Simulation summary

Within HSE06, LaCuS2 (P21/c) is found to have a calculated direct gap Eg^dir of 2.19 eV and a calculated SOC-corrected band gap of 2.19 eV.

Within r2SCAN, Tc₄FeGe₃ (P3̄1m) is found to have a bulk elastic modulus of 217 GPa.

A neutral S vacancy in InGaS3 (Cmc21) (S-rich) was studied in HSE06+D3, where its formation enthalpy equals 2.5 eV.

BaBi3Fe3TiO12 (R3) was studied in r2SCAN, where its rigidity modulus equals 39 GPa and its E-modulus equals 105 GPa.

A Cl substitutional on Se (Cl_Se) in orthorhombic silicon(IV) selenide was studied in the study of a defect (r2SCAN+rVV10, against HSE06's band edges), where its ΔEf of the defect at midgap under optimal growth conditions for its formation equals 1.56 eV.

Within r2SCAN+rVV10, PtTe₅ (P3̄m1) is found to have a magnetization M of 0.0 μB/atom.

The (010) surface of CaY5Ag6 (Cmmm) was studied in r2SCAN, where its E_ads of H₂O (r2SCAN) equals -0.99 eV, its E_ads of NH₃ (r2SCAN) equals -1.05 eV and its r2SCAN adsorption energy difference (H₂O minus NH₃) equals 0.063 eV.

Within r2SCAN, CeRh2As2 (P4/nmm) is found to have a magnetization M of 0.1 μB/atom.

Within r2SCAN+rVV10, ordered AgIn₀.₅Al₀.₅TeSe (C2) is found to have a bulk elastic modulus of 50 GPa.

LaSc3Se6 (P21/m) was studied in HSE06, where its calculated bandgap equals 1.1 eV.

Within GIPAW in r2SCAN-L, on the structure from r2SCAN, pyrochlore lutetium stannate (element: O) is found to have an average ¹⁷O NMR shift δ of 190 ppm and a greatest oxygen-17 NMR shielding span of 25 ppm.

CuGeAsS (R3m) was studied in r2SCAN+rVV10, where its particle elongation (Gibbs–Wulff construction) equals 1, its flatness of the Wulff construction equals 1.432, its percentage of total facet area from the dominant form in the equilibrium morphology equals 35 %, its average surface energy of the equilibrium crystal shape equals 0.69 J/m^2, its E_f of a 5 nm nanoparticle equals -0.148 eV per atom and its sphericity of the equilibrium crystal shape equals 0.90.

ScAlCO (011̄2) (R3̄m) was studied in band alignment in G0W0 (on r2SCAN's bands), where its E_vac − E_VBM (G0W0, lowest-energy surface) equals 4.03 eV and its E_vac − E_CBM (G0W0, most stable face) equals 2.50 eV.

Within r2SCAN, MnVO₄ (C2/c) is found to have a volumetric mass density of 3.90 g/cm^3, an energy above the lowest-energy combination of other phases of 8 meV atom⁻¹ and an E_coh of 5.55 eV per atom.

Within r2SCAN, Mn₄Fe₃Ga₂ (P1̄) is found to have a volumetric mass density of 7.27 g/cm^3, an energy above the lowest-energy combination of other phases of 83 meV atom⁻¹, an E_coh of 3.68 eV per atom and a density of states at the Fermi energy of 0.51 per eV per atom.

Within r2SCAN, Ca₅Nb₅O₁₇ (Pnnm) is found to have a volumetric mass density of 4.46 g/cm^3, an energy above the lowest-energy combination of other phases of 27 meV atom⁻¹, an E_coh of 6.52 eV per atom and a density of states at the Fermi energy of 0.10 per eV per atom.